[HISS] L12 Ni3Ge: calculated energy gap = 0.0 eV
[PBEsol] BeCu2GeS4 (I-4): orientationally averaged effective hole mass (harmonic average) = 0.433 m_e
[PET-OMat-S (machine-learned potential)] tetragonal Cs2NbBr4I2 (I4/mmm): V/N = 42 A^3/atom
[rVV10] trigonal CoIr2In3 (P-3m1): calculated energy gap = 0.0 eV